First-principles data

Ag1 Al1 Cu2 (Imm2), uniaxial [001] strain of -1.6% / DFT-PBEsol (remark: doubtful) / total energy per atom referenced to zero strain 1.095 meV/atom
As1 In5 N1 P3 (Cm) / PET-OMat-S (machine-learned potential) / bulk elastic modulus 62 GPa
Al4 In1 N6 Sc1 (P3m1) / DFT-PBEsol / harmonic mean of the directional hole effective masses 0.800 mₑ
Ba1 O6 Pb1 Sn2 (Amm2), -1.5% equibiaxial strain in (100) / DFT-r2SCAN / total energy per atom referenced to zero strain 6.842 meV/atom / avg. in-plane stress (+ = tension) -5.046 GPa
ZrTiTa2Si2 (Amm2), at 6 GPa / PET-OMat-S (machine-learned potential) / cell volume per atom 16.4 Å3/atom
Zr3Al (P63/mmc) / MS2 (remark: doubtful: it includes the strain energy of another functional's geometry) / formation enthalpy -0.29 eV/atom
Ge2 Pb3 (R-3m) / DFT (LDA) / lowest q = 0 optical phonon frequency ν_opt (minus sign if imaginary) 18.25 cm⁻¹
Mg1 O7 Si2 Sn1 (C2) / DFT-PBE / cell volume per atom 11.6 Å3/atom
Ru9Pt (P-6m2) / PET-MAD-S 1.6 (machine-learned potential) / polycrystalline shear modulus in the Voigt-Reuss-Hill approximation 140.7 GPa / Hill Young's modulus EH 358.7 GPa / c11 466.4 GPa / c12 173.6 GPa / c13 146.1 GPa / c33 527.0 GPa
B1 CsF, +1.5% equibiaxial strain in (001) / DFT-PBEsol / total energy per atom referenced to zero strain 1.525 meV/atom / avg. in-plane stress (+ = tension) 0.774 GPa
Ge3 O8 Si1 (Cmmm), +1.5% equibiaxial strain in (100) / DFT-PBE / ε(0) 16.2
Al3 As2 P1 (P3m1) / DFT-PBE / cell volume per atom 22.6 Å3/atom